Calculated properties

- Tl2HgF4 in I4/mmm: HSE06 enthalpy of formation -1.6 eV/atom
- Cs2KU2Si4O14 in Cmmm: r2SCAN enthalpy of formation -3.1 eV/atom
- Cs2MgI3Br in Immm: r2SCAN+rVV10 enthalpy of formation -1.7 eV/atom
- HgPt(CN)2 in I4/mmm: r2SCAN+rVV10 enthalpy of formation 0.5 eV/atom